Simulation summary

With MACE-MPA-0 (machine-learned potential), we obtain for a neutral O vacancy (next to 3 Mg and 1 Zn) in MgZnO2 (R3m) (28-atom cell, from the pure elements) a defect formation energy of 5.89 eV.

Calculations on neutral interstitial O (Oᵢ) in wurtzite MgTe (No. 186) (tellurium-rich, 36 atoms/cell) with PBEsol yield a defect formation energy of -1.46 eV.